Calculated properties

chalcopyrite ZnSnP2 / DFT (LDA) / atomic volume 21.6 Å³ per atom
ordered In0.5Al0.5N in P3m1, trigonal, uniaxial strain ∥ [1-100]: -0.8% / DD-r²SCANH / calculated lowest direct bandgap 2.378 eV [lab value: In0.5Al0.5N (alloy, wurtzite, P63mc): optical gap 2.56 eV (film, sputtered on sapphire, degenerate n-type 10^20-10^21 cm-3, Burstein-Moss shifted)]
Hg2Ga2Se3Te in R3m, rhombohedral / DFT (LDA) / average DOS within approximately ±0.2 eV of the Fermi level 0.073 states/eV per atom
Fe3Rh in Pm-3m, cubic / DFT (r2SCAN) (remark: not the ground state) / atomic volume 12.9 Å³ per atom
Ca2MnTeO6 in Fm-3m, cubic / DFT (r2SCAN) (remark: not the ground state) / atomic volume 12.5 Å³ per atom
AuGaSSe in I2_12_12_1, orthorhombic, fixed AgGaSSe cell / SevenNet-0 (machine-learned potential) (remark: without LO-TO splitting) / top zone-centre optical mode 260 cm^-1
Ta2Ti2Ru in I4/mmm, tetragonal / DFT (r2SCAN) / average DOS within approximately ±0.2 eV of the Fermi level 1.232 states/eV per atom / Voigt–Reuss–Hill shear modulus 70.19 GPa / aggregate Young's modulus Y (VRH) 185.9 GPa / second-order elastic constant C11 266.7 GPa / second-order elastic constant C12 160.8 GPa / second-order elastic constant C13 141.7 GPa
CaNiGeSi2 in I4mm, tetragonal / hybrid DFT (HSE06) / calculated Eg 0.00 eV